Relaxed structures from a DFT study of a Ge dangling bond (backed by three O) near the interface of GeO2 on Ge(001)

They can include metastable forms and reference structures, such as a clean host or a free molecule. Learned potentials proposed many of the starting structures, and made any amorphous part.

A reaction's end (Ge124H7O64, net moment 1 μB), relaxed in r2SCAN:
195
Lattice="11.3532 0 0 0 11.3532 0 0.4811 -0.3806 28.5721" pbc="T T T"
O 8.149 2.09 0.019
O 5.015 4.826 0.124
H 4.391 9.264 0.088
O 5.81 0.581 0.576
O 3.159 2.836 0.833
O 8.571 8.232 0.806
H 11.171 5.467 1.059
Ge 7.211 1.377 1.34
Ge 2.042 7.45 1.301
Ge 9.753 9.482 1.315
Ge 1.975 1.654 1.455
Ge 4.282 4.031 1.529
Ge 3.878 9.175 1.506
Ge 10.208 4.395 1.565
Ge 7.447 7.12 1.685
Ge 0.196 8.409 2.66
Ge 3.061 11.185 2.72
Ge 8.603 11.193 2.664
Ge 0.188 2.756 2.772
Ge 2.949 5.641 2.76
Ge 5.91 2.789 2.853
Ge 5.737 8.362 2.889
Ge 8.743 5.609 3.052
Ge 10.072 1.267 4.1
Ge 4.489 1.26 4.181
Ge 1.559 4.203 4.209
Ge 1.526 9.884 4.159
Ge 7.194 9.866 4.193
Ge 7.261 4.17 4.332
Ge 4.398 6.908 4.297
Ge 10.222 7.061 4.282
Ge 3.023 2.729 5.553
Ge 8.711 2.691 5.615
Ge 2.961 8.424 5.594
Ge 8.682 8.466 5.59
Ge 0.116 11.26 5.601
Ge 5.817 5.545 5.73
Ge 0.204 5.589 5.697
Ge 5.856 11.259 5.678
Ge 1.571 1.335 6.982
Ge 10.106 4.14 7.042
Ge 7.275 7.029 7.025
Ge 4.403 9.822 7.031
Ge 7.29 1.312 7.075
Ge 4.4 4.102 7.085
Ge 1.61 7.007 7.09
Ge 10.073 9.852 7.061
Ge 2.979 -0.092 8.408
Ge 8.672 5.582 8.422
Ge 8.682 -0.098 8.51
Ge 0.182 2.733 8.452
Ge 5.851 2.712 8.48
Ge 3.012 5.565 8.498
Ge 0.147 8.412 8.463
Ge 5.843 8.418 8.455
Ge 1.592 9.835 9.845
Ge 4.395 1.296 9.859
Ge 10.129 1.322 9.897
Ge 1.579 4.139 9.906
Ge 7.267 4.178 9.853
Ge 4.453 6.987 9.895
Ge 10.075 6.978 9.872
Ge 7.241 9.83 9.908
Ge 0.199 -0.127 11.287
Ge 5.775 -0.118 11.295
Ge 3.019 2.716 11.313
Ge 8.704 2.789 11.259
Ge 5.852 5.549 11.308
Ge 11.493 5.565 11.291
Ge 3.02 8.437 11.271
Ge 8.663 8.391 11.308
Ge 7.201 1.395 12.583
Ge 1.588 7.006 12.645
Ge 1.629 1.253 12.729
Ge 4.424 4.149 12.745
Ge 7.238 6.97 12.738
Ge 10.13 9.807 12.688
Ge 10.103 4.159 12.754
Ge 4.384 9.831 12.781
Ge 8.625 -0.038 13.889
Ge 11.57 2.681 14.089
Ge 2.965 5.598 14.089
Ge 11.584 8.382 14.132
Ge 5.85 2.72 14.156
Ge 8.681 5.601 14.171
Ge 5.782 8.364 14.159
Ge 2.994 -0.121 14.286
Ge 7.319 9.857 15.318
Ge 10.066 1.238 15.371
Ge 1.63 4.112 15.497
Ge 7.261 4.164 15.575
Ge 4.272 7.008 15.624
Ge 10.186 6.958 15.574
Ge 4.524 1.258 15.666
Ge 1.558 9.765 15.734
Ge 9.168 8.937 16.577
Ge 10.89 10.757 16.724
Ge 8.95 2.872 16.78
Ge 3.334 3.029 16.925
Ge 11.358 5.255 16.9
Ge 5.639 5.452 16.893
Ge 6.031 11.117 16.909
O 10.105 4.081 17.322
Ge 2.949 8.38 17.287
O 4.491 4.245 17.535
H 6.912 0.606 17.828
H 0.59 5.614 18.246
O 6.373 6.441 18.183
O 8.403 8.817 18.186
O 10.807 0.149 18.348
O 8.468 2.143 18.327
O 2.506 2.467 18.391
Ge 4.701 9.706 18.385
O 2.097 7.409 18.586
O 3.93 11.068 19.222
O 10.676 7.476 19.347
O 6.747 3.901 19.548
Ge 9.197 8.386 19.679
O 5.504 8.74 19.652
O 1.11 9.716 19.684
Ge 8.25 3.011 19.819
Ge 6.352 7.213 19.758
Ge 0.96 7.979 19.806
Ge 11.082 10.775 19.903
Ge 2.607 2.951 20.066
O 9.637 3.998 20.184
O 3.845 4.157 20.287
O 1.125 3.757 20.486
O 7.957 7.455 20.461
O 9.721 9.836 20.519
Ge 5.508 4.392 20.709
Ge 3.969 0.211 20.884
O 11.522 0.722 20.946
O 5.638 6.119 20.939
O 2.867 1.546 21.067
O 8.045 1.894 21.144
O 5.605 0.688 21.268
Ge 10.956 3.873 21.32
O 1.249 7.553 21.479
O 3.511 10.202 21.862
Ge 6.568 1.886 22.087
O 10.883 5.394 22.131
O 5.878 3.499 22.169
Ge 11.246 1.065 22.635
O 10.683 2.711 22.591
O 5.693 8.383 22.574
Ge 0.418 6.718 22.789
O 10.079 -0.089 23.175
Ge 4.433 9.486 23.155
O 3.384 2.817 23.609
O 10.428 7.56 23.596
O 1.277 0.942 23.697
O 6.98 1.496 23.713
O 7.698 6.399 23.725
Ge 6.107 7.158 23.783
O 1.683 6.258 23.916
H 3.921 3.507 24.017
O 4.657 6.129 23.967
O 3.22 8.626 24.076
O 5.042 10.816 24.105
Ge 6.579 0.082 24.639
Ge 2.099 2.194 24.604
Ge 9.236 6.727 24.609
Ge 3.18 6.947 24.55
O 7.894 10.267 24.565
Ge 9.511 10.936 24.792
O 0.973 3.496 24.901
O 10.069 5.268 25.124
O 6.005 8.214 25.191
O 10.548 9.755 25.512
O 9.156 0.98 25.743
H 9.815 1.668 25.942
O 2.826 1.459 26.014
Ge 11.276 4.344 25.99
O 8.734 7.649 26.025
O 6.337 0.66 26.266
O 3.091 6.755 26.289
Ge 7.087 8.017 26.535
O 1.753 10.091 26.551
H 11.525 0.884 26.696
O 10.402 3.061 26.838
Ge 11.524 9.434 26.902
O 11.773 7.708 26.958
Ge 2.66 0.115 27.104
O 0.92 5.103 27.214
O 6.392 6.616 27.304
Ge 1.753 6.653 27.442
O 6.919 9.462 27.503
O 4.194 10.757 27.544
Ge 5.937 10.936 27.56
O 8.136 4.391 27.672
Ge 9.365 3.278 28.265
O 10.768 9.927 28.405
O 1.78 0.647 28.524
Ge 6.947 5.427 28.466

A reaction's end (Ge124H7O64, net moment 1 μB), relaxed in r2SCAN:
195
Lattice="11.3532 0 0 0 11.3532 0 0.4811 -0.3806 28.5721" pbc="T T T"
O 4.916 4.909 0.14
H 4.368 9.295 0.074
O 5.819 0.604 0.545
O 3.143 2.837 0.823
O 8.568 8.23 0.79
H 11.137 5.482 1.021
Ge 7.231 1.374 1.309
Ge 2.059 7.433 1.299
Ge 9.759 9.478 1.278
Ge 1.979 1.64 1.45
Ge 4.254 4.035 1.531
Ge 3.874 9.181 1.497
Ge 10.187 4.412 1.557
Ge 7.439 7.13 1.675
Ge 0.203 8.41 2.633
Ge 8.61 11.188 2.645
Ge 0.181 2.76 2.748
Ge 3.066 11.186 2.726
Ge 5.924 2.799 2.816
Ge 2.941 5.637 2.782
Ge 5.733 8.372 2.88
Ge 8.735 5.625 3.051
Ge 10.07 1.273 4.084
Ge 1.523 9.884 4.149
Ge 4.504 1.271 4.163
Ge 1.541 4.202 4.208
Ge 7.195 9.871 4.182
Ge 7.257 4.175 4.321
Ge 4.401 6.915 4.295
Ge 10.224 7.076 4.269
Ge 3.025 2.733 5.539
Ge 8.709 2.695 5.603
Ge 2.96 8.429 5.588
Ge 8.684 8.474 5.582
Ge 0.115 11.265 5.588
Ge 0.196 5.598 5.691
Ge 5.818 5.551 5.724
Ge 5.862 11.269 5.668
Ge 1.575 1.337 6.971
Ge 10.102 4.145 7.034
Ge 7.28 7.033 7.017
Ge 4.405 9.829 7.019
Ge 7.293 1.318 7.069
Ge 4.398 4.108 7.075
Ge 1.609 7.011 7.083
Ge 10.074 9.86 7.054
Ge 2.982 -0.088 8.401
Ge 0.186 2.738 8.44
Ge 8.673 5.586 8.418
Ge 5.845 8.424 8.444
Ge 8.684 -0.091 8.505
Ge 5.851 2.718 8.472
Ge 3.013 5.569 8.491
Ge 0.149 8.418 8.455
Ge 7.267 4.182 9.848
Ge 1.595 9.839 9.838
Ge 4.397 1.3 9.853
Ge 10.134 1.328 9.889
Ge 1.581 4.143 9.898
Ge 4.456 6.993 9.886
Ge 10.078 6.983 9.866
Ge 7.243 9.835 9.9
Ge 0.203 -0.122 11.28
Ge 5.778 -0.113 11.289
Ge 3.021 2.72 11.306
Ge 8.708 2.794 11.252
Ge 5.854 5.554 11.303
Ge 11.497 5.569 11.286
Ge 3.024 8.44 11.265
Ge 8.666 8.396 11.301
Ge 7.207 1.397 12.578
Ge 1.593 7.009 12.641
Ge 1.633 1.257 12.723
Ge 4.426 4.153 12.739
Ge 10.107 4.163 12.749
Ge 7.242 6.974 12.732
Ge 10.134 9.811 12.682
Ge 4.388 9.834 12.776
Ge 8.631 -0.037 13.886
Ge 5.854 2.723 14.148
Ge 11.574 2.684 14.085
Ge 2.969 5.601 14.087
Ge 11.588 8.387 14.128
Ge 8.685 5.606 14.166
Ge 5.788 8.367 14.154
Ge 2.997 -0.118 14.28
Ge 7.325 9.859 15.316
Ge 10.072 1.239 15.368
Ge 1.634 4.114 15.495
Ge 7.263 4.169 15.566
Ge 4.278 7.013 15.621
Ge 10.191 6.963 15.57
Ge 4.53 1.258 15.659
Ge 1.561 9.772 15.732
Ge 9.174 8.941 16.579
Ge 10.894 10.762 16.733
Ge 8.95 2.875 16.768
Ge 3.341 3.027 16.919
Ge 11.362 5.257 16.896
Ge 5.643 5.454 16.89
Ge 6.034 11.116 16.906
O 10.102 4.087 17.307
Ge 2.954 8.387 17.282
O 4.497 4.245 17.526
H 6.915 0.608 17.823
H 0.589 5.61 18.245
O 6.378 6.431 18.187
O 8.41 8.816 18.188
O 8.468 2.14 18.311
O 10.811 0.148 18.359
O 2.527 2.461 18.389
Ge 4.708 9.705 18.388
O 2.099 7.41 18.573
O 3.95 11.071 19.23
O 10.683 7.474 19.346
O 6.766 3.897 19.554
O 5.505 8.728 19.65
Ge 9.203 8.382 19.682
O 1.114 9.714 19.68
Ge 8.268 3.001 19.81
Ge 6.359 7.204 19.762
Ge 0.968 7.976 19.801
Ge 11.085 10.771 19.915
Ge 2.631 2.953 20.062
O 9.663 3.977 20.163
O 3.873 4.155 20.284
O 1.147 3.756 20.473
O 7.964 7.449 20.46
O 9.724 9.829 20.527
Ge 5.533 4.381 20.723
Ge 3.985 0.214 20.893
O 11.511 0.703 20.974
O 5.661 6.11 20.954
O 2.897 1.558 21.072
O 8.067 1.876 21.128
O 5.626 0.664 21.295
Ge 10.977 3.859 21.308
O 1.271 7.54 21.468
O 3.508 10.209 21.867
Ge 6.604 1.867 22.09
O 10.896 5.388 22.103
O 5.906 3.478 22.176
O 10.697 2.713 22.585
O 5.687 8.393 22.56
Ge 11.25 1.062 22.667
Ge 0.42 6.712 22.77
Ge 4.428 9.488 23.156
O 10.08 -0.03 23.299
O 10.417 7.567 23.535
O 1.35 0.944 23.632
O 7.034 1.461 23.711
O 3.393 2.868 23.671
O 7.7 6.413 23.696
Ge 6.106 7.16 23.758
O 4.658 6.128 23.945
O 1.672 6.255 23.92
H 3.945 3.511 24.13
O 3.215 8.62 24.069
O 5.048 10.81 24.116
Ge 3.181 6.939 24.537
Ge 6.614 0.032 24.616
Ge 2.1 2.177 24.611
Ge 9.236 6.76 24.577
O 7.932 10.233 24.606
O 0.899 3.412 24.907
Ge 9.565 10.987 24.974
O 10.102 5.316 25.087
O 5.999 8.214 25.169
O 10.54 9.59 25.465
O 2.798 1.425 26.024
Ge 11.273 4.371 25.963
O 8.713 7.602 26.034
O 6.447 0.652 26.25
O 3.109 6.742 26.276
Ge 7.074 8.021 26.518
O 11.081 0.722 26.606
H 10.832 1.682 26.604
O 1.799 9.974 26.593
O 10.305 3.155 26.811
Ge 11.54 9.343 26.849
O 11.771 7.623 27.009
Ge 2.627 0.069 27.093
O 0.979 5.045 27.187
O 6.354 6.637 27.299
Ge 1.791 6.603 27.445
H 10.773 0.418 27.477
O 6.909 9.457 27.501
O 4.211 10.78 27.495
Ge 5.946 10.947 27.531
O 8.004 4.334 27.696
Ge 9.309 3.315 28.268
O 10.752 9.901 28.34
O 1.786 0.583 28.544
Ge 6.882 5.454 28.473
O 8.703 1.671 28.561

A reaction's end (Ge124H7O64, net moment 1 μB), relaxed in r2SCAN:
195
Lattice="11.3532 0 0 0 11.3532 0 0.4811 -0.3806 28.5721" pbc="T T T"
O 5.144 4.739 0.125
H 4.402 9.304 0.102
O 7.953 2.518 0.283
O 5.925 0.587 0.466
Ge 7.715 0.793 0.547
O 3.21 2.814 0.83
O 8.628 8.269 0.844
H 11.285 5.56 1.166
Ge 2.106 7.401 1.304
Ge 9.857 9.442 1.43
Ge 1.986 1.674 1.457
Ge 4.434 3.911 1.522
Ge 3.893 9.179 1.519
Ge 10.294 4.466 1.56
Ge 7.486 7.139 1.687
Ge 3.063 5.582 2.749
Ge 0.268 8.319 2.732
Ge 3.052 11.18 2.727
Ge 8.632 11.239 2.66
Ge 6.018 2.591 2.831
Ge 0.223 2.794 2.778
Ge 5.766 8.372 2.887
Ge 8.752 5.589 3.049
Ge 10.096 1.309 4.095
Ge 4.484 1.251 4.196
Ge 1.61 4.215 4.214
Ge 1.548 9.867 4.179
Ge 7.205 9.894 4.175
Ge 7.248 4.123 4.293
Ge 4.434 6.911 4.3
Ge 10.223 7.022 4.315
Ge 3.029 2.729 5.578
Ge 8.723 2.71 5.62
Ge 2.992 8.422 5.61
Ge 8.696 8.479 5.584
Ge 0.122 11.262 5.593
Ge 5.843 5.538 5.723
Ge 0.233 5.577 5.718
Ge 5.854 11.254 5.688
Ge 1.576 1.326 6.995
Ge 7.295 7.028 7.022
Ge 7.304 1.312 7.07
Ge 4.422 4.104 7.088
Ge 10.132 4.129 7.057
Ge 1.631 7.006 7.099
Ge 4.429 9.808 7.052
Ge 10.085 9.857 7.063
Ge 2.994 -0.098 8.415
Ge 8.696 5.585 8.424
Ge 8.69 -0.097 8.514
Ge 0.192 2.721 8.474
Ge 5.869 2.711 8.484
Ge 3.03 5.562 8.509
Ge 0.162 8.416 8.466
Ge 5.863 8.405 8.471
Ge 4.41 1.296 9.863
Ge 10.135 1.317 9.914
Ge 1.594 4.135 9.914
Ge 7.284 4.181 9.854
Ge 4.467 6.983 9.91
Ge 10.091 6.98 9.878
Ge 1.605 9.835 9.854
Ge 7.255 9.828 9.916
Ge 0.209 -0.131 11.299
Ge 5.787 -0.118 11.303
Ge 3.032 2.712 11.32
Ge 8.711 2.791 11.269
Ge 5.867 5.544 11.318
Ge 11.507 5.565 11.299
Ge 3.03 8.435 11.282
Ge 8.677 8.391 11.315
Ge 7.208 1.395 12.595
Ge 1.64 1.253 12.737
Ge 1.597 7.006 12.657
Ge 7.25 6.97 12.745
Ge 10.141 9.804 12.699
Ge 4.434 4.146 12.753
Ge 10.113 4.161 12.762
Ge 4.393 9.833 12.79
Ge 8.636 -0.038 13.896
Ge 11.58 2.681 14.096
Ge 2.974 5.595 14.095
Ge 11.588 8.38 14.146
Ge 5.854 2.717 14.168
Ge 8.69 5.604 14.181
Ge 5.792 8.364 14.166
Ge 3 -0.121 14.297
Ge 7.326 9.861 15.324
Ge 10.076 1.239 15.379
Ge 1.633 4.116 15.504
Ge 7.264 4.167 15.578
Ge 4.278 7.008 15.63
Ge 10.189 6.961 15.593
Ge 4.525 1.261 15.682
Ge 1.558 9.769 15.744
Ge 9.171 8.946 16.591
Ge 10.895 10.765 16.749
Ge 8.953 2.874 16.777
Ge 3.329 3.034 16.939
Ge 11.361 5.253 16.914
Ge 5.642 5.45 16.9
Ge 6.033 11.114 16.915
O 10.105 4.079 17.331
Ge 2.944 8.376 17.287
O 4.492 4.247 17.546
H 6.91 0.596 17.844
O 6.382 6.428 18.196
O 8.393 8.835 18.197
O 8.465 2.13 18.315
H 0.592 5.6 18.263
O 10.814 0.156 18.376
O 2.48 2.494 18.403
Ge 4.694 9.701 18.378
O 2.089 7.409 18.589
O 3.919 11.064 19.213
O 10.664 7.489 19.335
O 6.74 3.879 19.538
O 5.491 8.732 19.648
Ge 9.188 8.397 19.686
O 1.107 9.716 19.7
Ge 8.244 2.987 19.811
Ge 6.351 7.214 19.763
Ge 0.948 7.978 19.805
Ge 11.082 10.775 19.93
Ge 2.596 2.956 20.083
O 9.634 3.963 20.188
O 3.839 4.162 20.294
O 7.951 7.466 20.471
O 9.717 9.838 20.54
O 1.122 3.749 20.55
Ge 5.508 4.382 20.7
Ge 3.949 0.196 20.878
O 5.659 6.106 20.95
O 11.515 0.705 20.995
O 2.864 1.542 21.067
O 8.028 1.859 21.124
O 5.586 0.659 21.277
Ge 10.932 3.854 21.349
O 1.217 7.537 21.477
O 3.473 10.187 21.849
Ge 6.554 1.869 22.07
O 10.832 5.389 22.132
O 5.884 3.488 22.156
O 5.649 8.362 22.512
O 10.638 2.689 22.618
Ge 11.264 1.063 22.685
Ge 11.72 6.717 22.785
Ge 4.397 9.452 23.131
O 10.173 -0.135 23.294
O 3.415 2.901 23.564
O 7.662 6.358 23.636
O 10.376 7.573 23.582
O 1.334 1.01 23.696
O 6.961 1.484 23.699
Ge 6.059 7.092 23.675
H 3.943 3.617 23.941
O 4.6 6.07 23.852
O 1.627 6.255 23.914
O 3.193 8.587 24.059
O 5.009 10.776 24.087
Ge 3.157 6.9 24.51
Ge 6.533 0.073 24.614
Ge 2.137 2.293 24.574
Ge 9.173 6.706 24.561
O 7.868 10.286 24.567
O 0.988 3.578 24.847
Ge 9.478 10.942 24.869
O 10.044 5.266 25.062
O 5.919 8.116 25.105
O 9.157 1.007 25.806
O 10.315 9.717 25.758
H 9.814 1.716 25.946
Ge 11.269 4.382 25.943
O 2.849 1.624 26.025
O 8.618 7.573 25.988
O 6.244 0.652 26.231
O 3.134 6.646 26.244
O 1.565 10.422 26.371
Ge 6.971 7.961 26.471
O 10.429 3.078 26.801
O 0.6 7.796 26.832
Ge 11.559 9.483 26.935
Ge 2.587 0.277 27.087
O 0.85 5.163 27.205
O 6.293 6.615 27.341
Ge 1.803 6.647 27.417
O 6.75 9.428 27.392
Ge 5.808 10.925 27.517
O 8.291 4.607 27.609
O 4.064 10.818 27.583
H 8.808 -0.352 27.96
Ge 9.442 3.436 28.244
O 1.715 0.789 28.511
Ge 6.99 5.454 28.457
O 11.042 9.857 28.566

A reaction's end (Ge124H7O64, net moment 1 μB), relaxed in HSE06:
195
Lattice="11.3532 0 0 0 11.3532 0 0.4811 -0.3806 28.5721" pbc="T T T"
O 8.231 2.064 0.04
H 4.344 9.321 0.091
O 4.918 4.922 0.174
O 5.838 0.591 0.537
O 8.568 8.24 0.823
O 3.14 2.842 0.858
H 11.152 5.49 1.043
Ge 7.222 1.367 1.327
Ge 2.056 7.429 1.311
Ge 9.761 9.483 1.296
Ge 1.977 1.644 1.465
Ge 3.864 9.186 1.518
Ge 4.25 4.039 1.55
Ge 10.193 4.423 1.572
Ge 7.438 7.135 1.685
Ge 0.199 8.408 2.645
Ge 3.055 11.189 2.746
Ge 8.607 11.189 2.662
Ge 0.177 2.762 2.759
Ge 5.914 2.793 2.829
Ge 2.936 5.641 2.797
Ge 5.729 8.373 2.891
Ge 8.73 5.628 3.062
Ge 10.067 1.274 4.094
Ge 4.495 1.271 4.178
Ge 1.536 4.203 4.218
Ge 1.515 9.882 4.161
Ge 7.189 9.872 4.192
Ge 7.252 4.172 4.327
Ge 4.396 6.918 4.305
Ge 10.22 7.078 4.28
Ge 3.019 2.735 5.546
Ge 8.706 2.696 5.608
Ge 2.955 8.431 5.595
Ge 8.679 8.476 5.588
Ge 0.108 11.265 5.597
Ge 0.191 5.599 5.698
Ge 5.813 5.55 5.729
Ge 5.858 11.27 5.677
Ge 1.57 1.338 6.974
Ge 10.097 4.146 7.039
Ge 7.276 7.033 7.019
Ge 4.4 9.83 7.025
Ge 7.289 1.32 7.074
Ge 4.393 4.109 7.08
Ge 1.605 7.012 7.087
Ge 10.067 9.861 7.06
Ge 2.977 -0.085 8.403
Ge 0.181 2.739 8.441
Ge 8.668 5.588 8.42
Ge 5.841 8.424 8.444
Ge 8.679 -0.09 8.508
Ge 5.847 2.719 8.474
Ge 3.008 5.57 8.493
Ge 0.143 8.419 8.457
Ge 7.262 4.184 9.847
Ge 1.59 9.841 9.837
Ge 4.393 1.302 9.852
Ge 10.13 1.33 9.889
Ge 1.576 4.144 9.897
Ge 4.452 6.994 9.884
Ge 10.073 6.985 9.867
Ge 7.238 9.835 9.9
Ge 8.704 2.797 11.248
Ge 0.198 -0.12 11.277
Ge 5.773 -0.113 11.286
Ge 3.016 2.722 11.304
Ge 5.848 5.556 11.299
Ge 11.493 5.571 11.282
Ge 3.021 8.442 11.259
Ge 8.662 8.399 11.3
Ge 7.203 1.398 12.569
Ge 1.591 7.011 12.633
Ge 1.629 1.257 12.717
Ge 4.421 4.155 12.735
Ge 10.104 4.165 12.743
Ge 7.236 6.977 12.725
Ge 10.131 9.814 12.68
Ge 4.382 9.836 12.77
Ge 8.627 -0.031 13.88
Ge 5.849 2.72 14.135
Ge 11.572 2.687 14.076
Ge 2.965 5.605 14.082
Ge 5.783 8.37 14.146
Ge 11.588 8.39 14.115
Ge 8.68 5.607 14.153
Ge 2.991 -0.118 14.271
Ge 7.318 9.864 15.305
Ge 10.067 1.248 15.361
Ge 1.629 4.116 15.486
Ge 7.258 4.168 15.547
Ge 10.188 6.968 15.547
Ge 4.524 1.26 15.643
Ge 4.276 7.019 15.613
Ge 1.557 9.772 15.719
Ge 9.176 8.947 16.554
Ge 10.894 10.768 16.717
Ge 8.944 2.884 16.759
Ge 3.338 3.027 16.903
Ge 11.351 5.264 16.877
Ge 5.642 5.452 16.87
Ge 6.025 11.121 16.897
O 10.084 4.108 17.278
Ge 2.95 8.391 17.271
O 4.5 4.239 17.487
H 6.91 0.62 17.806
H 0.585 5.627 18.22
O 6.389 6.406 18.169
O 8.429 8.807 18.162
O 10.831 0.131 18.348
O 8.463 2.154 18.299
O 2.547 2.456 18.377
Ge 4.705 9.705 18.38
O 2.093 7.413 18.551
O 3.966 11.055 19.248
O 10.684 7.472 19.333
O 6.782 3.899 19.564
O 5.513 8.704 19.604
Ge 6.367 7.191 19.732
Ge 9.207 8.377 19.657
O 1.11 9.694 19.67
Ge 8.276 2.999 19.804
Ge 0.967 7.963 19.784
Ge 11.096 10.76 19.903
Ge 2.644 2.946 20.046
O 9.678 3.956 20.16
O 3.89 4.138 20.263
O 7.966 7.447 20.425
O 1.155 3.731 20.454
O 9.729 9.824 20.492
Ge 5.54 4.38 20.714
Ge 4.003 0.211 20.901
O 5.664 6.106 20.922
O 11.545 0.665 20.976
O 2.927 1.563 21.058
O 8.064 1.879 21.117
O 5.632 0.673 21.307
Ge 10.993 3.843 21.296
O 1.252 7.526 21.448
O 3.534 10.22 21.888
Ge 6.614 1.875 22.088
O 10.931 5.358 22.108
O 5.914 3.479 22.161
O 10.718 2.685 22.556
O 5.684 8.379 22.57
Ge 11.289 1.046 22.659
Ge 0.423 6.703 22.761
Ge 4.446 9.486 23.171
O 10.145 -0.056 23.306
O 10.414 7.531 23.532
O 1.385 0.973 23.624
O 7.038 1.471 23.707
O 3.402 2.912 23.721
O 7.695 6.399 23.697
Ge 6.105 7.147 23.759
O 1.684 6.275 23.901
O 4.656 6.129 23.955
O 3.241 8.619 24.086
O 5.086 10.798 24.121
H 3.947 3.55 24.189
Ge 3.183 6.94 24.541
Ge 6.638 0.044 24.615
Ge 2.107 2.197 24.628
Ge 9.229 6.738 24.573
O 7.952 10.253 24.584
O 0.89 3.407 24.933
Ge 9.586 10.974 24.962
O 10.093 5.308 25.106
O 6.01 8.194 25.166
O 10.539 9.585 25.499
O 2.781 1.439 26.043
Ge 11.261 4.363 25.98
O 8.701 7.589 26.016
O 6.472 0.641 26.252
O 3.09 6.729 26.273
Ge 7.074 8.008 26.516
O 11.018 0.71 26.647
H 10.787 1.667 26.639
O 1.792 10.008 26.593
O 10.299 3.159 26.839
Ge 11.55 9.36 26.874
Ge 2.641 0.079 27.103
O 11.797 7.651 27.06
O 0.956 5.06 27.192
O 6.366 6.633 27.308
H 10.702 0.402 27.509
Ge 1.792 6.598 27.457
O 6.897 9.447 27.484
O 4.226 10.791 27.476
Ge 5.957 10.943 27.527
O 7.996 4.324 27.736
Ge 9.308 3.318 28.293
O 10.767 9.903 28.367
Ge 6.879 5.456 28.485
O 1.813 0.581 28.558
